Simulation summary

Calculations on Cs2Cd2PBi (P4mm) (on the lattice of Cs2Cd2AsBi) with r2SCAN yield a density of states within about 0.2 eV of the Fermi level of 0.079 states/eV per atom.

With PBEsol, we obtain for MoNb5Ru4 (P4/mmm) a density of states within about 0.2 eV of the Fermi level of 1.080 states/eV per atom.

With r2SCAN, we obtain for AsFeNi (P-62m) (FM configuration) a density of states within about 0.2 eV of the Fermi level of 0.498 states/eV per atom, a spin polarisation near the Fermi level of -21.24 % and a largest spin moment on one atom of 2.860 μB.

Calculations on LaFe2Ge (P63/mmc) with LAK yield a density of states within about 0.2 eV of the Fermi level of 0.579 states/eV per atom, a spin polarisation near the Fermi level of -54.19 % and a largest spin moment on one atom of 2.703 μB.

With rVV10, we obtain for S6SnTaTi (R3) a density of states within about 0.2 eV of the Fermi level of 0.223 states/eV per atom, a shear modulus (Hill average) of 22.48 GPa, a Young's modulus (Hill average) of 55.97 GPa, an elastic constant C11 of 117.7 GPa, an elastic constant C12 of 32.61 GPa and an elastic constant C13 of 10.88 GPa.

With LAK, we obtain for GeIr2LaSi (I4mm) a density of states within about 0.2 eV of the Fermi level of 0.304 states/eV per atom.

Calculations on S4Sc5Sn (I4/m) with r2SCAN yield a density of states within about 0.2 eV of the Fermi level of 0.452 states/eV per atom.

With r2SCAN+D3(BJ)-ATM, we obtain for Ce2O2Cl5 (Cmmm) (-1.5% biaxial strain in the (010) plane) (remark: doubtful) a density of states within about 0.2 eV of the Fermi level of 0.657 states/eV per atom.

With r2SCAN, we obtain for ordered Co2HfSi1.5Ge0.5 (Amm2) a density of states within about 0.2 eV of the Fermi level of 0.454 states/eV per atom.

With HLE17, we obtain for Cu3Ti2 (P4/nmm) (+3.6% equibiaxial strain in (001)) a density of states within about 0.2 eV of the Fermi level of 0.616 states/eV per atom, a spin polarisation near the Fermi level of 9.42 % and a largest spin moment on one atom of 0.886 μB.

Calculations on InLi3 (I4/mmm) (keeping the Pd3In lattice) with HSE06 yield a density of states within about 0.2 eV of the Fermi level of 0.313 states/eV per atom, a mean Fermi velocity of 9.949 10⁵ m/s, an elastic constant C11 of 38.44 GPa, an elastic constant C12 of 45.51 GPa, an elastic constant C13 of 43.95 GPa and an elastic constant C33 of 34.89 GPa.

Calculations on CoGeIrMn (F-43m) with MS0 yield a density of states within about 0.2 eV of the Fermi level of 0.261 states/eV per atom, a mean Fermi velocity of 5.696 10⁵ m/s, a spin polarisation near the Fermi level of 98.14 % and a largest spin moment on one atom of 3.400 μB.

With HSE06, we obtain for AuIn2Bi (R3m) a density of states within about 0.2 eV of the Fermi level of 0.306 states/eV per atom and a mean Fermi velocity of 11.07 10⁵ m/s.

Calculations on CoGe2 (I4/mmm) with WC yield a density of states within about 0.2 eV of the Fermi level of 0.622 states/eV per atom, a mean Fermi velocity of 4.682 10⁵ m/s and an energy relative to the I4/mcm structure of 326.6 meV/atom.

Calculations on Hf2VS2Se4 (P3m1) (on the lattice of Hf2TaS2Se4) with rev-vdW-DF2 yield a density of states within about 0.2 eV of the Fermi level of 0.305 states/eV per atom, a spin polarisation near the Fermi level of 78.57 % and a largest spin moment on one atom of 1.218 μB.

With mBEEF, we obtain for FePtNiSi3 (Pmm2) a density of states within about 0.2 eV of the Fermi level of 0.585 states/eV per atom.